Computed values

| formula | symmetry | method | mean density of states in a window of roughly ±0.4 eV centred on EF [states/eV per atom] |
|---|---|---|---|
| monoclinic Ta₄Se₅S₃ | Cm | r2SCAN+D3(BJ) | 0.521 |